Task: estimate the DFT-r2SCAN result for Hf at the bcc Mo Σ11 (332)[1-10] symmetric tilt boundary (one solute atom per 0.93 nm²) (remark: only its sign was checked against measurements).
Answer: change in Griffith work of interfacial separation per solute atom (Rice-Wang, negative if embrittling), solute at the energetically preferred site on either fracture surface -0.09 eV and solute-induced change in work of separation, with the solute at its most stable site on either fracture surface -0.02 J/m^2